DFT results

Compound; Symmetry; experimental value; Theory; Remark; E_form [eV/atom]
MgCdSSe; P3m1; -; PBEsol; -; -0.93
NiAs-type SnCu; P63/mmc; -; vdW-DF2; -; 0.14
RhMoNbTi; F-43m; -; PBE; -; -0.41
AlWTiC; P63mc; -; LDA; -; -0.53
ordered Mg2Sn0.75Si0.25; Pm-3m; -; r²SCAN; doubtful: it includes the strain energy of another functional's geometry; -0.22
PbCd3; Pm-3m; -; PBEsol; -; 0.06
PtRuW2; Pmm2; -; PBEsol; -; -0.13
TaZrC2; P4/mmm; -; r²SCAN; -; -0.90
AgIr; P-6m2; -; PET-OMat-S (machine-learned potential); -; 0.36
Hf2TiCN2; P3m1; -; LDA; doubtful: it includes the strain energy of another functional's geometry; -1.76
Li2CP2; I4/mmm; -; PET-OMat-S (machine-learned potential); -; -0.06
TaN; P63/mmc; TaN (phase not stated): formation enthalpy = -58.2 kcal/mol (298 K); PET-OMAD-S (machine-learned potential); -; -1.28
MoTi2CN2; P3m1; -; PET-OMat-S (machine-learned potential); -; -1.08
AgSn3; P-3m1; -; PBE+D3(BJ); -; 0.03
ScCaGeH; P-6m2; -; PET-OMAD-S (machine-learned potential); -; -0.59
MoTaC2; P-6m2; -; r²SCAN; -; -0.26